DFT results

[r2SCAN+rVV10] glassy La2Si2O7, reaction La-O + CH3OH → La-OCH3 + H-O of one molecule with one La-O bond, a single representative La–O bond, 2.64 Å, whose attacked La has 8 O nearest neighbours and whose leaving O has 1 Si and 3 La at angles of 94°, 98° and 113° to it, after the reaction step (remark: a learned potential made the glass; other bonds change too): La···O separation of the attacked centre and the leaving atom = 3.79 Å, La(attacked)–O(molecule) distance = 2.49 Å, O–H distance (O from the molecule, H the transferred atom) = 3.40 Å, distance between the leaving-group oxygen and the transferring hydrogen = 0.98 Å